Calculated properties

Q: What does DFT-r2SCAN give for tetragonal Al₂GaHf (I4/mmm)?
A: The cell volume per atom is 17.0 Å3/atom.